According to HSE06+D3(BJ), orthorhombic LiRhF₄ [Cmmm, no. 65] has a softest optical mode frequency at q = 0 (negative if unstable) of 62.97 1/cm.
According to DFT-PBEsol, w-BN [P63mc] (+3.38% shear strain between [1-100] and [11-20]) has a softest optical mode frequency at q = 0 (negative if unstable) of 466.8 1/cm, an average electronic part of the relative permittivity of 4.650 and an orientationally averaged refractive index in the long-wavelength limit of 2.156. As measured, unstrained BN (phase not stated) has a refractive index of 2.117 (at 589 nm, 4-coordinate polymorph). As measured, unstrained BN (zincblende, F-43m) has an electronic permittivity of 4.5.
At the DFT-PBEsol level, tetragonal SrGaN [P4/nmm, no. 129] (-1% uniaxial strain parallel to [100]) shows a softest optical mode frequency at q = 0 (negative if unstable) of 65.22 1/cm.
At the DFT-r2SCAN level, rhombohedral FrKCl₂ [R-3m, no. 166] shows a softest optical mode frequency at q = 0 (negative if unstable) of 60.94 1/cm.